Computed values

When V₂Re₃Mn in P3̄m1 is calculated with DFT-r2SCAN, the density ρ is 14.44 g cm⁻³, the cohesive energy is 6.12 eV per atom and the electronic DOS g(EF) is 0.494 per eV per atom.
We ran r2SCAN+U+rVV10 on La2VMoO6 in P21/c and found that its density ρ is 6.80 g cm⁻³ and its signed distance to the hull of all other phases (positive above) is 9 meV/atom.
When K₂Cr₃F₉ in Amm2 is calculated with r2SCAN+U, the density ρ is 3.33 g cm⁻³ and the signed distance to the hull of all other phases (positive above) is 21 meV/atom.
We ran DFT-PBE on BaCuSF in P4/nmm and found that its density ρ is 5.41 g cm⁻³, its signed distance to the hull of all other phases (positive above) is 3 meV/atom and its cohesive energy is 4.46 eV per atom.
We ran optB86b-vdW on NaNbSe2 in P63/mmc and found that its density ρ is 5.60 g cm⁻³.
When defect chalcopyrite HgGa₂S₄ is calculated with DFT-r2SCAN, the density ρ is 4.85 g cm⁻³, the signed distance to the hull of all other phases (positive above) is -28 meV/atom and the cohesive energy is 3.24 eV per atom. In experiments on it, the density is 4.9 g/cm³.
When NaCd₂Bi₂ in P3̄m1 is calculated with DFT-r2SCAN, the density ρ is 7.14 g cm⁻³, the signed distance to the hull of all other phases (positive above) is 44 meV/atom, the cohesive energy is 1.72 eV per atom and the electronic DOS g(EF) is 0.45 per eV per atom.
We ran DFT-PBE on La₃MnI₃ in P2₁/m and found that its density ρ is 5.48 g cm⁻³, its signed distance to the hull of all other phases (positive above) is 70 meV/atom, its cohesive energy is 3.79 eV per atom and its electronic DOS g(EF) is 0.79 per eV per atom.
When GdNi₅ in P6/mmm is calculated with DFT-r2SCAN, the density ρ is 9.35 g cm⁻³, the signed distance to the hull of all other phases (positive above) is -37 meV/atom, the cohesive energy is 4.82 eV per atom and the electronic DOS g(EF) is 0.71 per eV per atom. Measurements on it find a density of 9.07 g/cm³ (CaCu5 type, X-ray density from lattice constants).
We ran DFT-r2SCAN on TlCuMnS₂ in Cccm and found that its density ρ is 6.25 g cm⁻³, its signed distance to the hull of all other phases (positive above) is 7 meV/atom and its cohesive energy is 3.69 eV per atom.
We ran r2SCAN+rVV10 on SeO₂ in Cmce and found that its density ρ is 3.77 g cm⁻³, its signed distance to the hull of all other phases (positive above) is 34 meV/atom and its cohesive energy is 3.52 eV per atom. As measured, SeO2 (selenolite, P42/mbc) has a density of 4.16 g/cm³ (calculated from X-ray cell).
We ran DFT-r2SCAN on Sc₃Sn in Pm3̄n and found that its density ρ is 4.59 g cm⁻³, its signed distance to the hull of all other phases (positive above) is 63 meV/atom, its cohesive energy is 4.28 eV per atom and its electronic DOS g(EF) is 0.70 per eV per atom.